Computed values

RPBE run on CO adsorption complex on clean Ni(111), molecular adsorption, coverage 1.20 nm⁻² finished: shortest C-Ni bond length between adsorbate and surface = 1.96 Å
r2SCAN run on amorphous Al60Ti40, begun with parallel moments (remark: a learned potential made the glass) finished: net magnetic moment = 0.06 μB/atom
r2SCAN-D4//ωB97X-D3(BJ) run on gas-phase dissociative ionization e⁻ + MoOCl(OiPr) → MoCl(OiPr) + O⁺ + 2 e⁻ (remark: not checked against measurements) finished: reaction threshold energy from thermochemistry at 0 K = 20.54 eV
harmonic transition-state theory on RPBE//rev-vdW-DF2 run on CHCHCHCHCHC* dissociation to CHCHCH* + CHCHC* on Si-terminated MoSi₂(112) (tetragonal phase) finished: log10(kf/s⁻¹) at 200 °C = -2.7, log10(kf/s⁻¹) at 300 °C = 0.0, log10(kf/s⁻¹) at 400 °C = 1.9, log10 of the reverse rate constant in s⁻¹ at 300 °C, per site at unit coverages = -0.6
RPBE run on diffusion of the Ru vacancy along the Σ7 (321)[-111] symmetric tilt grain boundary in CsCl-type RuAl (remark: not checked against measurements) finished: migration barrier along [1̄11] = 1.99 eV, migration barrier along [14̄5] = 1.99 eV, migration barrier along the easiest direction, referenced to bulk = 0.03 eV, migration barrier in the easiest direction minus the bulk's, plus the segregation energy = -0.87 eV
PBE0-D3(BJ)//ωB97X-D3(BJ) run on ion-pair production in the gas phase (e + CCl₃O → COCl₂⁺ + Cl⁻ + e), parent molecule: trichloromethoxy radical (remark: not checked against measurements) finished: reaction threshold energy from thermochemistry at 0 K = 7.22 eV
B2GP-PLYP-D3(BJ)//ωB97X-D3(BJ) run on gas-phase electron-impact dissociative ionization e + SiClBr₂ → SiClBr⁺ + Br + 2e (remark: not checked against measurements) finished: reaction threshold energy from thermochemistry at 0 K = 11.50 eV
PBEsol on r2SCAN+rVV10 geometries run on unsupported (001) nanosheet comprising 6 cationic layers of orthorhombic Pca21-HfO₂, polar c axis, 3 H₂O adsorbed on each surface per 26 Å² cell, surfaces labeled by the as-cut polarization (remark: not checked against measurements; the film left that phase as it relaxed, and what it became depends on the search; some molecules are loosely bound and turn easily; sensitive to the arrangement of H) finished: E_vac at the face with positive polarisation charge referenced to E_vac at the face with negative polarisation charge = -1.27 eV
HSE06 on r2SCAN geometries run on amorphous InGaZnO₄ (a-InGaZnO₄), H atom (neighbours Zn at 1.66 Å (which has 3 O), Zn at 1.75 Å (3 O); nearest O at 2.69 and 2.70 Å) at an O vacancy holding one H (charge -1; as H on metal; the missing O was bonded to 1 In and 3 Zn; nearest metals Zn at 1.7 Å, Zn at 1.9 Å, Zn at 2.6 Å, In at 3.1 Å and Ga at 3.3 Å) (remark: such values missed their lab check, which had only other elements; a learned potential made the glass; metals trap two of the electrons, and in HSE06 such forms are almost never as stable as charge +1) finished: C_Q (e²qQ/h) of ²H = 0.056 MHz, electric-field-gradient (EFG) asymmetry η = 0.44
DD-PBE0 on r2SCAN geometries run on Li atom inserted into amorphous MgSiO₃, charge state q = +1, electron chemical potential at midgap, average over the cells' most stable sites (remark: not checked against measurements; a learned potential made the glass; the glass settled further in some cells) finished: solution energy (atomic Li reference) = -4.44 eV
LC-ωPBE-D3(BJ)/SMD//B3LYP-D4 run on aqueous cleavage of the Si-N bond of Si(OPO(OH)2)(OH)2-NHSiH3 (a cluster model of nitride in phosphoric acid) by acid hydrolysis with H3O⁺, associative attack at 1 molar etchant, with 3 more water molecules included explicitly (remark: this method missed its lab check; ωB97M-V's Si-N barriers are far below those from measured etch rates) finished: activation free energy at 25 °C (largest rise from the reactants or any earlier minimum) = 23.6 kJ mol⁻¹, log₁₀(k_TST/s⁻¹) per bond (25 °C, [etchant] = 1 M) = 8.7
r2SCAN+rVV10 run on InMe3 adsorbed on TiN(111), with a full layer of NH in the places of the next N, molecular adsorption, coverage 1.08 nm⁻² (remark: an idealized termination) finished: Q_Bader(adsorbate), net = -0.06 e, ΔΦ_ads = 0.98 eV